DFT results

[r2SCAN+rVV10] short-circuited thin-film capacitor of (001)-oriented P4mm PbTiO3 contacted by the SrO planes of two SrRuO3(001) electrodes, 17 cation planes thick, ending in TiO2, cubic perovskite SrRuO3 strained to fit the film, abrupt single-domain model, with Zr in place of all the outermost cations at its top interface, polarized away from the top interface, at the interface that the polarization points toward (remark: not checked against measurements): interfacial Ti–Sr contact density (Ti in the film, Sr in the electrode) = 26.6 per nm², length of the shortest contact between titanium in the film and strontium in the electrode = 3.44 Å, average Ti(film)–Sr(electrode) contact distance = 3.44 Å, interfacial Pb–Sr contact density (Pb in the film, Sr in the electrode) = 6.6 per nm², length of the shortest contact between lead in the film and strontium in the electrode = 4.00 Å, average Pb(film)–Sr(electrode) contact distance = 4.00 Å